RPBE+D3 run on SnGe2O6 [C222] (remark: doubtful: it includes the strain energy of another functional's geometry) finished: formation energy per atom = -1.32 eV/atom